Q: What does r2SCAN+rVV10 give for the reaction O-[C4H12NSi]* + Hf(OiPr)4 → O-Hf(OiPr)3* + [C4H12NSi]OiPr (Hf(OiPr)4 = tetraisopropoxohafnium) at a full inhibitor layer of bis(dimethylamino)dimethylsilane (bound by SiMe2(NMe2)2 + H* → SiC4H12N* + C2H7N; 2.1 per nm²) on amorphous SiO2 surface bearing 4.1 OH groups per nm² (1.45 nm² cell) (remark: not checked against measurements; one patch of a glass that a learned potential made; the slab has a lower form)?
A: The reaction energy (from the separated reactants to the adsorbed products) is 0.04 eV and the reaction energy (from the separated reactants to the separated products) is -0.40 eV.

Task: estimate the r²SCAN result for an O atom (bonded to 2 In and 1 Zn; 3.61 Å from the defect) at an O vacancy holding one H (charge -1; as H on metal; the missing O was bonded to 3 In and 1 Ga; nearest metals In at 2.1 Å, In at 2.3 Å, Ga at 2.4 Å, In at 2.6 Å and Ga at 3.7 Å) in InGaZnO4 with an amorphous structure (remark: such values missed their lab check; a learned potential made the glass; metals trap two of the electrons, and in HSE06 such forms are almost never as stable as charge +1).
Answer: quadrupole coupling C_Q of ¹⁷O 3.88 MHz and field-gradient asymmetry η 0.70

Task: estimate the r2SCAN on r2SCAN+rVV10 geometries result for an Al atom (bonded to 3 C, and to Si of the surface) of intact adsorbed AlEt3 on clean Si(100)-p(2×2) surface with asymmetric dimers (coverage 0.85 per nm²) (remark: at best metastable, as a reacted form is lower).
Answer: Bader charge of Al (ground state) 2.20 e, Bader charge of Al (with the core hole, counting its charge) 1.89 e and adsorbate's gain of Bader electrons with the core hole (which overstates the charge transfer) 0.65

Q: What does binary-encounter-Bethe (BEB) theory on Hartree-Fock orbitals with an ωB97M-V threshold give for gaseous MoCpCl (name: chloro(cyclopentadienyl)molybdenum) (remark: not checked against measurements; Hartree-Fock's electronic state may differ from DFT's)?
A: The peak total electron-impact ionization cross section is 18.9 Å² and the electron energy at the peak of the ionization cross section is 72 eV.

Q: What does r2SCAN+rVV10//rev-vdW-DF2 give for cyclo[CH2CH2CH2CH2CH2]* → cyclo[CH2CH2CH2CH2CH]* + H* on Ir(111) (remark: the same calculation in rev-vdW-DF2 missed its lab check)?
A: The activation barrier from the adsorbed reactant is 0.56 eV and the energy of the transition state relative to the gas-phase reactant is -0.25 eV.

Task: estimate the optB88-vdW//rev-vdW-DF2 result for N2H4* dissociation into NH2NH* + H* on the Rh(111) surface at an acac coverage of 1.3 nm⁻² (1.57 nm² cell, acac: acetylacetonate) (remark: the same calculation in rev-vdW-DF2 missed its lab check on clean surfaces' barriers; the clean surface's cell may differ in width).
Answer: energy of the transition state less that on the clean surface, both relative to the gas -0.13 eV

Q: What does rev-vdW-DF2 give for NH2NH(a) → NHNH(a) + H(a) on the Ru(0001) surface with a preadsorbed oxygen density of 11.8 atoms/nm² (1.02 nm² cell) (remark: this method missed its lab check on clean surfaces' barriers)?
A: The activation barrier from the adsorbed reactant is 1.63 eV, the reverse activation barrier from the separately adsorbed products is 0.64 eV and the energy of the transition state less that on the clean surface, both relative to the gas is 1.05 eV.

Q: What does DD-r2SCAN give for a pair made of F at an interstitial site and Hf-site Ti (F_i–Ti_Hf) in baddeleyite-type HfO2 (in its lowest form at each charge) (remark: the pair may not be bound; not checked against measurements)?
A: The relaxation volume (charge -3, Fermi level at the valence band top) is 9.8 Å³ and the relaxation volume (charge -3, Fermi level at the conduction band bottom) is 6.0 Å³.

Task: estimate the r2SCAN+rVV10 result for the reaction HCl(g) → Cl(surface) + 1/2 H2(g) on bare Mo(110) following chlorine adsorption, 7.2 × 10¹⁴ cm⁻² Cl added (0.84 nm² cell) (remark: this method missed its lab check).
Answer: mean reaction energy (from zero up to this coverage) -2.18 eV

Q: What does r²SCAN give for 3C-SiC:P (F-43m, 1.56% of C sites, [P] = 7.6×10²⁰ cm⁻³) (periodic array of neutral dopants, at the undoped r2SCAN lattice, site symmetry -43m) (remark: not checked against measurements)?
A: The mean nearest-neighbor distance of P is 2.142 Å, the displacement of P from the lattice site is 0.00 Å and the mean nearest-neighbor distance of the replaced atom in the undoped host is 1.887 Å.

Q: What does LAK on r2SCAN geometries give for an O atom (neighbours Ga at 1.81 Å (which has 3 O), Ga at 1.86 Å (4 O), Zn at 2.03 Å (3 O); 2.88 Å from the defect) at an O vacancy (charge +1; the missing O was bonded to 3 Ga; nearest metals Ga at 1.6 Å, Ga at 1.7 Å, Ga at 2.6 Å, Ga at 3.3 Å and Ga at 3.4 Å) in amorphous Ga-Zn oxide (Ga:Zn = 5:1) (remark: a learned potential made the glass; the structure isn't a minimum in HSE06; this form is never the stable one in HSE06)?
A: The net s spin on the atom (in its PAW sphere) is 0.005 electrons and the net p spin on the atom (in its PAW sphere) is 0.106 electrons.

Task: estimate the PBE0-D3(BJ) on r2SCAN+rVV10 geometries result for the reaction Si-O + HF → Si-F + H-O of one molecule with one Si-O bond in amorphous Hf2Si2O5N2 (at one 1.59 Å bond picked as typical, with the attacked Si bonded to 2 O and 2 N, and the leaving O to 1 Si and 1 Hf at an angle of 171° to the bond) (remark: the same calculation in r2SCAN+rVV10 missed its lab check on reaction energies; a learned potential made the glass; other bonds change too; the search is unsure in glasses with a metal; the attacked bond doesn't fully break).
Answer: reaction energy (from the free gas and the empty glass, negative if favourable) -0.34 eV

Task: estimate the r2SCAN ΔSCF on r2SCAN+rVV10 geometries result for a C atom (in C10H24MoN3; bonded to N and 3 C; one of 2 alike) of the adsorbed product of the step N-H* + Mo(NtBu)2(NMe2)2 → N-Mo(NtBu)2(NMe2)* + HNMe2 on β-Si3N4(0001) with 6.0 NH2 and 6.0 NH per nm² (coverage 0.67 per nm²) (remark: not checked against measurements; the product may have lower forms).
Answer: core-level C 1s binding-energy shift (relative to C bonded to N and 3 C in gaseous Mo(NtBu)2(NMe2)2) -0.78 eV, initial-state part of the C 1s shift (relative to C bonded to N and 3 C in gaseous Mo(NtBu)2(NMe2)2) -0.07 eV and final-state (screening) part of the C 1s shift (relative to C bonded to N and 3 C in gaseous Mo(NtBu)2(NMe2)2) -0.71 eV